DFT results

zinc-blende AlAs (F-43m), vacancy of Al, net spin 2 μB at charge +1 and 3 μB at charge 0, in a metastable form at charge +1 / hybrid DFT (HSE06) (remark: the same atoms are lower as another defect; may be a broken-symmetry spin state; the spin is unsure; such values missed their lab check) / reorganisation energy λ for q = +1, starting at the q = 0 equilibrium geometry 0.18 eV / Huang-Rhys parameter for charge state +1, from the relaxed geometry of charge state 0 15 / energy of the effective phonon mode at charge +1, 1D configuration coordinate for the +1/0 transition 10 meV / reorganisation energy λ for q = 0, starting at the q = +1 equilibrium geometry 0.23 eV / Huang-Rhys parameter for charge state 0, from the relaxed geometry of charge state +1 19 / energy of the effective phonon mode at charge 0, 1D configuration coordinate for the +1/0 transition 11 meV